formula & symmetry & system & functional & defect formation energy [eV] \\
\hline
FePt2Hg & P4/mmm, no. 123 & v_Pt^0, 32-atom cell, from the pure elements & MACE-MPA-0 (machine-learned potential) & 1.30 \\